First-principles data

When O substituting for N in TaWN2 (P-6m2) (25% O) is calculated with r2SCAN, the density of states within about 0.4 eV of the Fermi level is 0.284 states/eV per atom.

We ran r2SCAN on SnSi<sub>2</sub>Ge (P3m1) and found that its density of states within about 0.4 eV of the Fermi level is 0.045 states/eV per atom and its energy of mixing from SnGe3 and SnSi3 in the P3m1 structure is 14.83 meV/atom.

We ran PBEsol on Be<sub>3</sub>CuO<sub>4</sub> (Amm2) and found that its density of states within about 0.4 eV of the Fermi level is 0.402 states/eV per atom and its largest spin moment on one atom is 0.000 μB.

When silicon carbide (SiC) (Pmma) is calculated with r2SCAN, the density of states within about 0.4 eV of the Fermi level is 0.138 states/eV per atom.

We ran r2SCAN on a substitutional Nb impurity at the W site (Nb<sub>W</sub>) (3-fold site) in W<sub>2</sub>Ti<sub>2</sub>C<sub>3</sub>Si (P-3m1) (Nb doping level: 25%) and found that its density of states within about 0.4 eV of the Fermi level is 0.365 states/eV per atom.

We ran revPBE on a substitutional Sb impurity at the In site (Sb<sub>In</sub>) in LaIn<sub>3</sub> (Pm-3m) (Sb doping level: 4.17%) and found that its density of states within about 0.4 eV of the Fermi level is 0.455 states/eV per atom.

We ran WC on a substitutional As impurity at the Si site (As<sub>Si</sub>) (site 1 of 4) in Pt<sub>3</sub>PdSi<sub>4</sub> (Pm) (As doping level: 6.25%) and found that its density of states within about 0.4 eV of the Fermi level is 0.286 states/eV per atom.

When Mn substituting for Co in CoNiSi4 (R-3m) (1 in 4) is calculated with PBE, the density of states within about 0.4 eV of the Fermi level is 0.309 states/eV per atom.

We ran PBE on a neutral N interstitial (N<sub>i</sub>) in Hf<sub>2</sub>Zr<sub>3</sub>N<sub>5</sub> (C2/m) (cell size N<sub>atoms</sub> = 30) and found that its density of states within about 0.4 eV of the Fermi level is 0.284 states/eV per atom.

We ran PBEsol on Mn<sub>3</sub>FePt<sub>5</sub>Ni<sub>7</sub> (P2) and found that its density of states within about 0.4 eV of the Fermi level is 0.868 states/eV per atom, its spin polarisation near the Fermi level is 2.26 %, its largest spin moment on one atom is 3.367 μB and its energy of mixing from Fe4Pt5Ni7 and Mn4Pt5Ni7 in the Cmm2 structure is -6.362 meV/atom.

We ran r2SCAN on a neutral Ge antisite on the Si site (Ge<sub>Si</sub>) (site 2 of 4) in Sn<sub>4</sub>Si<sub>4</sub>C<sub>5</sub>Ge<sub>3</sub> (Pm) (cell size N<sub>atoms</sub> = 32) and found that its density of states within about 0.4 eV of the Fermi level is 0.116 states/eV per atom.

We ran GFN1-xTB (tight binding) on a neutral Se monovacancy (V<sub>Se</sub>) in a sheet of niobium diselenide (NbSe<sub>2</sub>) (cell size N<sub>atoms</sub> = 36) and found that its density of states within about 0.4 eV of the Fermi level is 0.957 states/eV per atom.

We ran PBEsol on NbTa<sub>2</sub>TiO<sub>8</sub> (P-1) and found that its density of states within about 0.4 eV of the Fermi level is 0.507 states/eV per atom, its spin polarisation near the Fermi level is 3.10 % and its largest spin moment on one atom is 0.090 μB.

We ran PBE+D4 on a neutral Li monovacancy (V<sub>Li</sub>) in Be<sub>2</sub>Li (Fd-3m) (cell size N<sub>atoms</sub> = 48) and found that its density of states within about 0.4 eV of the Fermi level is 0.273 states/eV per atom.

We ran PBEsol on VWFe4Al2 (P4/mmm) (remark: doubtful) and found that its density of states within about 0.4 eV of the Fermi level is 0.586 states/eV per atom and its spin polarisation near the Fermi level is 36.39 %.

When a neutral O monovacancy (V<sub>O</sub>) in rutile iridium oxide (cell size N<sub>atoms</sub> = 24) is calculated with BLYP, the density of states within about 0.4 eV of the Fermi level is 0.500 states/eV per atom.

When a substitutional Sb impurity at the Pb site (Sb<sub>Pb</sub>) in Li<sub>6</sub>PtPb<sub>2</sub> (P-62m) (1 out of 6) is calculated with LDA, the density of states within about 0.4 eV of the Fermi level is 0.254 states/eV per atom.

When a neutral C interstitial in Nb3Sb (P42/mmc) (under -2.4% of biaxial strain in the (001) plane, 32-atom cell) is calculated with r²SCAN+SOC, the density of states within about 0.4 eV of the Fermi level is 0.433 states/eV per atom.

When LiTi<sub>2</sub>O<sub>4</sub> (I4<sub>1</sub>/amd) is calculated with GFN1-xTB (tight binding), the density of states within about 0.4 eV of the Fermi level is 0.582 states/eV per atom.

We ran r²SCAN+SOC on a neutral Pd monovacancy (V<sub>Pd</sub>) (site 1 of 2) in TiNi3-type ThPd<sub>3</sub> (cell size N<sub>atoms</sub> = 32) and found that its density of states within about 0.4 eV of the Fermi level is 0.248 states/eV per atom.

When LiIrGa<sub>2</sub> (I4/mmm) ((001) biaxial strain, ε<sub>∥</sub> = +1.5%) is calculated with PBEsol, the density of states within about 0.4 eV of the Fermi level is 0.384 states/eV per atom.

When a substitutional Zr impurity at the Hf site (Zr<sub>Hf</sub>) (site 3 of 4) in Hf<sub>2</sub>TiCN<sub>2</sub> (P3m1) (Zr doping level: 25%) is calculated with PBE, the density of states within about 0.4 eV of the Fermi level is 0.309 states/eV per atom.

We ran r²SCAN+rVV10 on WMoN<sub>2</sub> (P6<sub>3</sub>/mmc) and found that its density of states within about 0.4 eV of the Fermi level is 0.338 states/eV per atom.

When a sheet of ScIn2Al3S3Te6 is calculated with rSCAN, the density of states within about 0.4 eV of the Fermi level is 0.240 states/eV per atom.